DFT results

At the r2SCAN on HSE06 geometries level, vanadium (V, which isn't a vacancy) on Ga's site in β-Ga2O3 in C2/m (charge +1, spin 1/2, on the Ga site with 6 O at a mean 2.00 Å, about Cs symmetry, nucleus: Ga with 4 O at 1.82 to 1.87 Å, 3.32 Å from the atom with the most spin, mean of 2 alike) (remark: the isotropic part lacks core polarization; in a test radical the isotropic part was over 25% off the all-electron value) shows an isotropic hf interaction constant a of ⁶⁹Ga of 63.0 MHz and an axial hyperfine coupling constant b of ⁶⁹Ga (with A∥ = a + 2b) of 2.40 MHz.
According to PBEsol on HSE06 geometries, P on N's site next to interstitial N in wurtzite GaN in P63mc (charge 0, spin 1/2, about Cs symmetry, nucleus: Ga with 4 N at 1.90 to 1.94 Å and 1 P at 2.67 Å, 2.67 Å from the atom with the most spin, mean of 2 alike) (remark: the isotropic part lacks core polarization) has an isotropic hf interaction constant a of ⁶⁹Ga of 57.7 MHz and an axial hyperfine coupling constant b of ⁶⁹Ga (with A∥ = a + 2b) of 7.83 MHz.
According to PBEsol on HSE06 geometries, a defect pair of substitutional nitrogen on the arsenic site and substitutional oxygen on the arsenic site in gallium monoarsenide (charge 0, spin 1/2, about Cs symmetry, nucleus: Ga with 4 As at 2.45 to 2.46 Å, 4.06 Å from the atom with the most spin, mean of 2 alike) (remark: this charge is never the stable one; the isotropic part lacks core polarization) has an isotropic hf interaction constant a of ⁶⁹Ga of 81.7 MHz and an axial hyperfine coupling constant b of ⁶⁹Ga (with A∥ = a + 2b) of 4.70 MHz.
According to DD-PBE0 on HSE06 geometries, a defect pair of substitutional gallium on the germanium site and an oxygen vacancy in tetragonal germanium(IV) oxide (charge 0, spin 1/2, about Cs symmetry, nucleus: Ga with 5 O at 1.86 to 1.95 Å, part of the defect, 2.95 Å from the atom with the most spin) (remark: this charge is never the stable one; the isotropic part lacks core polarization) has an isotropic hf interaction constant a of ⁶⁹Ga of 157 MHz and an axial hyperfine coupling constant b of ⁶⁹Ga (with A∥ = a + 2b) of 9.69 MHz.
At the HSE06 hybrid DFT level, a defect pair of substitutional arsenic on the silicon site and substitutional gallium on the silicon site in alpha-quartz silicon(IV) oxide (charge +1, spin 1/2, about C1 symmetry, nucleus: Ga with 4 O at 1.75 to 1.94 Å, part of the defect, 1.94 Å from the atom with the most spin) (remark: HSE06, which gave the structure, may spread the hole too far; the isotropic part lacks core polarization) shows an isotropic hf interaction constant a of ⁶⁹Ga of -60.8 MHz and an axial hyperfine coupling constant b of ⁶⁹Ga (with A∥ = a + 2b) of -1.16 MHz.
At the HSE06 hybrid DFT level, a defect pair of substitutional tellurium on the phosphorus site and hydrogen in an interstitial position in gallium monophosphide (charge +1, spin 1/2, about Cs symmetry, nucleus: Ga with 4 P at 2.36 to 2.62 Å, with the most spin) (remark: this charge is never the stable one; the isotropic part lacks core polarization) shows an isotropic hf interaction constant a of ⁶⁹Ga of 1216 MHz and an axial hyperfine coupling constant b of ⁶⁹Ga (with A∥ = a + 2b) of 65.5 MHz.
According to r2SCAN on HSE06 geometries, a defect pair of substitutional carbon on the oxygen site and substitutional gallium on the indium site in bixbyite diindium trioxide in Ia-3 (charge +3, spin 1/2, on the In site with 6 O at a mean 2.19 Å, about C1 symmetry, nucleus: Ga with 3 O at 1.85 to 1.86 Å and 1 C at 1.91 Å, part of the defect, 3.31 Å from the atom with the most spin) (remark: probably depends on the cell's size; the isotropic part lacks core polarization; in a test radical the isotropic part was over 25% off the all-electron value) has an isotropic hf interaction constant a of ⁶⁹Ga of 6.99 MHz and an axial hyperfine coupling constant b of ⁶⁹Ga (with A∥ = a + 2b) of 4.58 MHz.
According to r2SCAN on HSE06 geometries, a defect pair of substitutional aluminum on the zinc site and substitutional lithium on the zinc site in indium gallium zinc oxide in P2/m (Ga and Zn ordered in rows, charge +1, spin 1/2, about C1 symmetry, nucleus: Ga with 4 O at 1.84 to 1.89 Å, 2.63 Å from the atom with the most spin) (remark: the isotropic part lacks core polarization; in a test radical the isotropic part was over 25% off the all-electron value) has an isotropic hf interaction constant a of ⁶⁹Ga of -41.5 MHz and an axial hyperfine coupling constant b of ⁶⁹Ga (with A∥ = a + 2b) of -0.68 MHz.
At the r2SCAN on HSE06 geometries level, Ga on Al's site next to a vacancy of O in α-Al2O3 in R-3c (charge -1, spin 1/2, about C1 symmetry, nucleus: Ga with 3 O at 1.99 to 2.21 Å, part of the defect and with the most spin) (remark: the isotropic part lacks core polarization; in a test radical the isotropic part was over 25% off the all-electron value) shows an isotropic hf interaction constant a of ⁶⁹Ga of 681 MHz and an axial hyperfine coupling constant b of ⁶⁹Ga (with A∥ = a + 2b) of 116 MHz.